Simulation summary

Pt₆Ni₂Al (C2/m, no. 12) was studied in EAM (force field), where its lowest zone-center optical phonon frequency (negative if imaginary) equals 68.03 cm^-1.
Co₂PtNi₄ (Imm2, no. 44) was studied in r²SCAN, where its lowest zone-center optical phonon frequency (negative if imaginary) equals 52.69 cm^-1.
Within PBEsol, Ti₄SnBiN₂ (P6̄m2, no. 187) is found to have a lowest zone-center optical phonon frequency (negative if imaginary) of 61.08 cm^-1.
Ta₂Nb₂Ru (I4/mmm, no. 139) was studied in SevenNet-l3i5 (machine-learned potential), where its lowest zone-center optical phonon frequency (negative if imaginary) equals 64.51 cm^-1.
Y₂SnN (R3̄m, no. 166) was studied in MACE-MPA-0 (machine-learned potential), where its lowest zone-center optical phonon frequency (negative if imaginary) equals 67.79 cm^-1.
Within PBEsol, Hf2Pd3In (P-3m1) is found to have a lowest zone-center optical phonon frequency (negative if imaginary) of 35.91 cm^-1.
FePt₂Ni (I4̄m2, no. 119) was studied in PBEsol, where its lowest zone-center optical phonon frequency (negative if imaginary) equals 133.8 cm^-1.
Within PET-MAD-S 1.6 (machine-learned potential), Zr3Se2 (I4/mmm) is found to have a lowest zone-center optical phonon frequency (negative if imaginary) of 71.37 cm^-1.
Sc₅SbSe₅ (C2/m, no. 12) was studied in MACE-MPA-0 (machine-learned potential), where its lowest zone-center optical phonon frequency (negative if imaginary) equals 61.04 cm^-1.
Within PBEsol, TaMo₆ (I4/mmm, no. 139) is found to have a lowest zone-center optical phonon frequency (negative if imaginary) of 84.85 cm^-1.
HT-TiPtGe (Pnma, no. 62) was studied in PBEsol, where its lowest zone-center optical phonon frequency (negative if imaginary) equals 60.25 cm^-1.
TaNb2Mo3 (Pmma) was studied in PBEsol, where its lowest zone-center optical phonon frequency (negative if imaginary) equals 73.50 cm^-1.